Computed values

YSc2O4 (space group Cmcm) was studied in DFT (r2SCAN), where its elastic modulus c11 equals 345 GPa, its elastic modulus c12 equals 120 GPa, its elastic modulus c13 equals 105 GPa, its elastic modulus c22 equals 307 GPa, its elastic modulus c23 equals 126 GPa and its elastic modulus c33 equals 301 GPa.

Within DFT (r2SCAN), YMgCo intermetallic (space group Cmcm, no. 63) is found to have an elastic modulus c44 of 30.7 GPa, an elastic modulus c55 of 46.1 GPa and an elastic modulus c66 of 35.6 GPa.

Within r2SCAN+U, CaMnSiO4 (space group Cmcm, no. 63) is found to have an elastic modulus c11 of 198 GPa, an elastic modulus c12 of 41.3 GPa, an elastic modulus c13 of 73.7 GPa, an elastic modulus c22 of 231 GPa, an elastic modulus c23 of 96.2 GPa and an elastic modulus c33 of 276 GPa.

Within r2SCAN+rVV10, C4H14CuK2N6O8 (space group P21/c, no. 14) is found to have an elastic modulus c11 of 25.5 GPa, an elastic modulus c12 of 13.0 GPa, an elastic modulus c13 of 17.6 GPa, an elastic modulus c22 of 31.0 GPa, an elastic modulus c23 of 20.3 GPa and an elastic modulus c33 of 37.9 GPa.

Within DFT (r2SCAN), double perovskite Sr2CuIrO6 is found to have an elastic modulus c16 of 4.7 GPa.

Within DFT (r2SCAN), barium ruthenium oxide (Ba2RuO5) (space group P4/mmm, no. 123) is found to have an elastic modulus c11 of 134 GPa, an elastic modulus c12 of 17.0 GPa, an elastic modulus c13 of 47.6 GPa, an elastic modulus c33 of 230 GPa, an elastic modulus c44 of 26.2 GPa and an elastic modulus c66 of 19.1 GPa.

Within r2SCAN+rVV10, In4Te3Se (space group P2/c, no. 13) is found to have an elastic modulus c11 of 70.2 GPa, an elastic modulus c12 of 41.6 GPa, an elastic modulus c13 of 42.0 GPa, an elastic modulus c22 of 72.3 GPa, an elastic modulus c23 of 43.9 GPa and an elastic modulus c33 of 70.1 GPa.

Within DFT (r2SCAN), Sc4CoRh3 intermetallic (space group Pmmm, no. 47) is found to have an elastic modulus c44 of 63.5 GPa, an elastic modulus c55 of 59.9 GPa and an elastic modulus c66 of 60.3 GPa.

SrRuPdSn2 intermetallic (space group P4/nmm, no. 129) was studied in DFT (r2SCAN), where its elastic modulus c11 equals 134 GPa, its elastic modulus c12 equals 55.6 GPa, its elastic modulus c13 equals 72.7 GPa, its elastic modulus c33 equals 113 GPa, its elastic modulus c44 equals 26.3 GPa and its elastic modulus c66 equals 37.0 GPa.

samarium iridium germanide (SmIrGe2) (space group Immm, no. 71) was studied in DFT (r2SCAN), where its elastic modulus c44 equals 72.3 GPa, its elastic modulus c55 equals 44.2 GPa and its elastic modulus c66 equals 66.6 GPa.

cesium thulium sulfide (CsTmS2) (space group R-3m, no. 166) was studied in r2SCAN+rVV10, where its elastic modulus c11 equals 93.6 GPa, its elastic modulus c12 equals 25.1 GPa, its elastic modulus c13 equals 27.9 GPa, its elastic modulus c33 equals 103 GPa, its elastic modulus c44 equals 29.7 GPa and its elastic modulus c14 equals 11.3 GPa.

Within DFT (r2SCAN), YScMg2Pd4 intermetallic (space group R-3m, no. 166) is found to have an elastic modulus c11 of 150 GPa, an elastic modulus c12 of 80.1 GPa, an elastic modulus c13 of 82.1 GPa, an elastic modulus c33 of 117 GPa, an elastic modulus c44 of 30.4 GPa and an elastic modulus c14 of -7.9 GPa.

Cu2HgSnTeSe3 (space group Cm, no. 8) was studied in r2SCAN+rVV10, where its elastic modulus c11 equals 94.9 GPa, its elastic modulus c12 equals 34.1 GPa, its elastic modulus c13 equals 51.8 GPa, its elastic modulus c22 equals 92.1 GPa, its elastic modulus c23 equals 52.2 GPa and its elastic modulus c33 equals 76.4 GPa.

iron cobalt germanide (Fe4CoGe2) (space group R-3m, no. 166) was studied in DFT (r2SCAN), where its elastic modulus c11 equals 247 GPa, its elastic modulus c12 equals 101 GPa, its elastic modulus c13 equals 88.5 GPa, its elastic modulus c33 equals 219 GPa, its elastic modulus c44 equals 58.4 GPa and its elastic modulus c14 equals 19.9 GPa.

LiAgSO4 (space group I-4) was studied in DFT (r2SCAN), where its elastic modulus c16 equals 0.7 GPa.

Within DFT (r2SCAN), Sc4Sb2N (space group I4/mmm, no. 139) is found to have an elastic modulus c11 of 174 GPa, an elastic modulus c12 of 41.0 GPa, an elastic modulus c13 of 54.2 GPa, an elastic modulus c33 of 184 GPa, an elastic modulus c44 of 29.3 GPa and an elastic modulus c66 of 69.1 GPa.